Calculated properties

r2SCAN run on ordered Mg0.4Cd0.4Hg0.2Te in R3m, -3.6% biaxial strain in (0001), no Poisson relaxation finished: lowest Γ-point phonon frequency excluding acoustic modes (imaginary reported as negative) = 15.17 cm^-1
PBEsol run on yttrium molybdenum nitride (YMoN3) in Ama2 finished: lowest Γ-point phonon frequency excluding acoustic modes (imaginary reported as negative) = 74.51 cm^-1